First-principles data

Ni₈AlSi₂ (Immm); r2SCAN meta-GGA; perceptual lightness L*: 84; colour parameter a*: -2; b* value: 12; colour coordinate C* (CIELAB): 12
Rb₂Au₃Tl (Pmma); r2SCAN meta-GGA; perceptual lightness L*: 78; colour parameter a*: 0.00; b* value: 3; colour coordinate C* (CIELAB): 3
ZrNi₂Pd (P4/mmm); r2SCAN meta-GGA; perceptual lightness L*: 85; colour parameter a*: 0.00; b* value: 3; colour coordinate C* (CIELAB): 3
Sc₃Cu₄Ge₂ (P6̄2m); r2SCAN meta-GGA; perceptual lightness L*: 76; colour parameter a*: 1; b* value: 0.00; colour coordinate C* (CIELAB): 1